1. SnZrGe2O8 in P-1, triclinic: rigid-ion Morse (force field) (remark: doubtful: the cell and its end members may not have kept one structure) excess enthalpy over a mechanical mixture of P21/c SnGeO4 and P21/c ZrGeO4 -5.684 meV per atom